HSE06 gives a Bi substitutional on Ge in orthorhombic germanium(II) selenide a distance from the Bi atom to its nearest neighbour, Se (charge +1) of 2.72 Å, a displacement of the Bi atom from the lattice site (charge +1) of 0.16 Å, a distance from the Bi atom to its nearest neighbour, Se (charge -1) of 2.74 Å and a displacement of the Bi atom from the lattice site (charge -1) of 0.88 Å.